Calculated properties

Calculations on an N vacancy near the interface of SiO2 on Si3N4 (model 2) (2.2 Å into the amorphous Si3N4 from interface 2, at a site bonded to 3 Si) with HISS (remark: one site in one model; the same calculation in HSE06 missed its lab check) yield a defect level (+1/-1) above EV of a-Si3N4 of 3.45 eV.